{"compound": "AlCuPt2", "space_group": "P4/mmm", "method": "PET-OMAD-S (machine-learned potential)", "bulk modulus B [GPa]": 199}
{"compound": "rock-salt HfC", "space_group": "Fm-3m", "method": "DFT-r2SCAN", "near-Fermi-level density of states (DOS, window half-width ≈ 0.2 eV) [states/eV per atom]": 0.122, "Drude plasma energy ħω_p averaged over directions [eV]": 3.684, "mean ρ0 × λ over crystal directions [10⁻¹⁶ Ω m²]": 27.76}